Simulation summary

Crystal; System; Theory; Remark; d_min(H_ads-Ge_surf) [Å]
atomic H adsorbed on Ge(110), with one H on each top Ge atom; 0.74 adsorbates per nm²; r²SCAN+rVV10; "at best metastable, as a reacted form is lower in r2SCAN+rVV10; a bond of the surface opens"; 1.53